Crystal & Symmetry & System & Functional & Remark & Result \\
\hline
BBr$_{3}$ + GeH$_{4}$ → BHBr$_{2}$ + GeH$_{3}$Br (gas-phase ligand exchange) & - & - & transition-state theory with Eckart tunneling on PBE0-D3(BJ)//ωB97X-D3(BJ) & not checked against measurements & log10 of the rate constant in cm³ molecule⁻¹ s⁻¹ (100 °C, high-pressure limit) -24.3; log10 of the rate constant in cm³ molecule⁻¹ s⁻¹ (200 °C, high-pressure limit) -22.0; log10 of the rate constant in cm³ molecule⁻¹ s⁻¹ (300 °C, high-pressure limit) -20.4; log10 of the rate constant in cm³ molecule⁻¹ s⁻¹ (400 °C, high-pressure limit) -19.3 \\
CH3CH2I adsorbed on Ir(111) precovered with 2.9 PF3 per nm² & - & 1.03 nm² cell & rev-vdW-DF2 & this method missed its lab check on clean surfaces & adsorption energy (negative if bound) -1.24 eV; change in adsorption energy from the clean surface (positive if weaker) -0.07 eV \\
cubic In$_{2}$O$_{3}$ & - & Mn$_{In}$ center, In site with 6 O ligands, mean bond length 2.19 Å, net spin moment 3 μB when the charge is +1 and 4 μB when it is 0, metastable geometry at charge +1 & HISS & such barriers missed their lab check, and real ones can be far lower & Marcus capture barrier (electron capture at charge +1) 0.06 eV \\
β-Ga$_{2}$O$_{3}$ & C2/m & Fe$_{Ga}$-Ge$_{Ga}$ complex, charge +1, spin 5/2, on the Ga site with 4 O at a mean 1.84 Å and the Ga site with 6 O at a mean 2.00 Å, about C1 symmetry, nucleus: O with 3 Ga at 1.85 to 2.09 Å and 1 Fe at 2.10 Å, 2.1 Å from the atom with the most spin & DFT-HSE06 & - & isotropic ¹⁷O hyperfine coupling a -9.69 MHz; axial ¹⁷O hyperfine coupling b (A∥ = a + 2b) -2.63 MHz; quadrupole coupling eQVzz/h of ¹⁷O -2.77 MHz; field-gradient asymmetry η 0.32; net spin on the atom (in its Voronoi cell) 0.074 electrons; net s spin on the atom (in its PAW sphere) 0.006 electrons \\